Simulation summary

With r²SCAN, we obtain for intermetallic Sc3PdAu2In3 (P-62m) an elastic constant C11 of 182 GPa, an elastic constant C12 of 79.9 GPa, an elastic constant C13 of 83.5 GPa, an elastic constant C33 of 113 GPa and an elastic constant C44 of 67.8 GPa.
Calculations on intermetallic Sr4Rh2Ga3 (C2/m) with r²SCAN yield a bare conduction-electron plasma energy Ep of 3.00 eV, a minimum principal-axis bare plasma energy ħω_p,min of 2.49 eV, a lowest plasmon frequency of 10.77 eV, a plasmonic figure of merit −ε′/ε″ at 633 nm of 0.47, a solar-weighted absorptance of an optically thick sample of 45 % and a visible light transmittance of a 10 nm film of 43 %.